DFT results

aqueous conversion of [VO(OH)2(H2O)2] (trigonal bipyramidal, doublet) to [V(OH)4] (tetrahedral, doublet), liquid water as the balancing species by r2SCAN-D4/SMD//B3LYP-D4 with no outer waters (remark: not checked against measurements) => standard Gibbs energy change at 25 °C 12.7 kJ/mol
CuAl in C2/m, #12, Mg_Cu defect, Cu site, Wyckoff position 4i, nearest neighbor Al at 2.38 Å, β = 125° by r2SCAN => relaxation volume (240-site supercell) 10.5 Å³, distance from the defect atom to the nearest Cu atom 2.51 Å, displacement of the Mg defect atom from the center of its site 0.17 Å, Bader charge of the Mg defect atom 1.54 e